formula & symmetry & system & method & remark & result \\
\hline
(101)-oriented Ruddlesden-Popper Sr$_{3}$Fe$_{2}$O$_{6}$ surface & - & 7.5 Å film & GGA-PBEsol & not the ground state & electronic density of states near the Fermi level (within about 0.2 eV) 0.327 states/eV per atom; spin polarisation in the vicinity of the Fermi level -66.62 %; highest spin moment of any atom 3.464 μB \\
(100)-oriented As2 Ga5 P1 Sb2 surface & No. 119 & 8.2 Å film & SevenNet-0 (machine-learned potential) & - & surface energy per unit area 0.4 J m-2 \\
KIrF6 & R-3m & (11-20) surface, 15.2 Å film & HISS & - & highest spin moment of any atom 1.177 μB \\
Zr2ZnAl & I4/mmm & - & HISS & - & electronic density of states near the Fermi level (within about 0.4 eV) 0.571 states/eV per atom \\
CdHg3ZnTe5 & Imm2 & (100) surface, 4.5 Å film & HSE & - & surface energy per unit area 0.1 J m-2 \\
shandite Co3Sn2Se2 & R-3m & neutral Se vacancy, 28-atom cell & DFT-LDA & - & electronic density of states near the Fermi level (within about 0.4 eV) 0.942 states/eV per atom; spin polarisation in the vicinity of the Fermi level -9.89 %; total magnetization of the cell 3.945 μB; highest spin moment of any atom 1.027 μB \\
Bi1 Mg2 O6 Y1 & No. 146 & Sn$_{Bi}$ defect, 1 in 4 & HSE & doubtful: it includes the strain energy of another functional's geometry & substitutional energy -0.1 eV \\
L12 Mn$_{3}$Pt & - & Sn$_{Pt}$ defect, 25% Sn & PBEsol+DMFT & - & largest persistent d-electron local moment in the paramagnet 3.697 μB; max. instantaneous d moment 3.821 μB \\
Ge4 Mo1 Ru1 & No. 11 & - & r²SCAN & - & cell length a 6.308 Å; lattice parameter b 3.529 Å; unit-cell parameter c 8.371 Å; mass per unit volume 8.693 g/cm³; average nearest-neighbor distance 2.573 Å; β angle of the conventional unit cell 91.50 ° \\
Al1 Ge3 Sr2 Zn4 & No. 115 & neutral Va$_{Ge}$ defect (4-fold site), 30-atom cell, from the pure elements & BEEF-vdW & doubtful: it includes the strain energy of another functional's geometry & defect formation enthalpy ΔH$_{f}$ 0.9 eV \\
(10$\bar{1}$0)-oriented Ag1 Sc1 Sn1 surface & No. 186 & 3.9 Å film & r²SCAN & - & surface energy per unit area 1.3 J m-2 \\
Ag2 Ge1 In2 O6 & No. 12 & N$_{O}$ defect (4-fold site), 1 in 18 & r²SCAN & - & substitutional energy 4.4 eV \\